1. amorphous SiO2 with 4.1 OH/nm², band of the O-C stretch of CH3 bonded to O (mixed with the bend of OH bonded to Si; the highest in wavenumber of 3 such; one mode per cell) at the reacting site before the step O-H* + O-Hf(OMe)3* → (O)2Hf(OMe)2* + MeOH (earlier: Hf(OMe)4 monomer binds at O-H and loses OMe as MeOH), 1.5 nm² surface cell: r2SCAN+rVV10 (remark: one small patch, and a learned potential made the glass) mean length of the stretching bonds 1.400 Å, Cartesian force constant between the bond's two atoms (along the bond) 22.9 eV/Å², share of the named motion in the band 50 %